- Zr₂CN (P-3m1, No. 164), neutral Zr-site vacancy (V_Zr) (next to 6 C), 36-atom cell, chemical potentials of the pure elements: DFT (PBEsol) (remark: doubtful: it includes the strain energy of another functional's geometry) defect formation enthalpy ΔH_f 9.0 eV